DFT results

| formula | symmetry | theory | remark | formation energy from the elements [eV/atom] | experimental value |
|---|---|---|---|---|---|
| HfNb2TiC4 | P2/m, monoclinic | r2SCAN+SOC | - | -0.9 | - |
| Pb2SiO4 | I4/mmm, tetragonal | r2SCAN | - | -1.8 | Pb2SiO4 (phase not stated): formation enthalpy = -1376.5 kJ/mol |
| InAlGa3PAs4 | Cm, monoclinic | PBEsol | - | -0.3 | - |
| BiSAt | P21/m, monoclinic | r2SCAN+D3(BJ) | - | -0.6 | - |
| BeMg3Te4 | P-43m | BEEF-vdW | - | -0.7 | - |
| CoPdPt2Ni4Ge2Si2 | I4mm, tetragonal | r2SCAN+rVV10 | - | -0.4 | - |
| Lu2S | P4/nmm, tetragonal | PBEsol | - | -1.3 | - |
| ZrTa3Nb4 | P4/mmm | r2SCAN-L | - | 0.0 | - |
| Ni5AuSn2 | Amm2, orthorhombic | r2SCAN | - | 0.0 | - |
| Ge4As3P | I4mm, tetragonal | r2SCAN | - | 0.1 | - |
| ZrIr2Ga | I4/mmm, tetragonal | HSE06 | - | -1.0 | - |
| Na2RuO2Cl4 | I4/mmm, tetragonal | PBEsol | - | -1.1 | - |
| IrAlS | Pmn21, orthorhombic | PET-OMat-S (machine-learned potential) | - | -0.5 | - |
| Hf2N2O | C2/m | BEEF-vdW | doubtful: the pseudopotential, basis or grid may have caused an error | -2.2 | - |
| PdAg3 | I4/mmm, tetragonal | PET-OMat-S (machine-learned potential) | - | -0.1 | - |
| BaGa2Te4 | P4/nbm, tetragonal | r2SCAN+rVV10 | doubtful: it includes the strain energy of another functional's geometry | -0.9 | - |
| TiTaS3Se | P3m1 | HSE06 | doubtful: it includes the strain energy of another functional's geometry | -1.2 | - |
| La3Y2LuSb3Bi3 | Cm, monoclinic | MACE-MPA-0 (machine-learned potential) | - | -1.1 | - |
| ZnHg2SSe2 | Cmc21, orthorhombic | r2SCAN | - | -0.5 | - |
| Na2MgZrS4 | P2/m | r2SCAN | - | -1.7 | - |
| HfTiAg2 | P4mm | r2SCAN-L | - | 0.0 | - |
| Ag2HgGeS3Te | Cm, monoclinic | optPBE-vdW | - | -0.2 | - |
| Ba2Ag2SeTeBr2 | P4mm | PET-MAD-S 1.6+D3(BJ) (machine-learned potential) | - | -1.6 | - |
| Gd3GaO | P-4m2, tetragonal | PBEsol | - | -1.5 | - |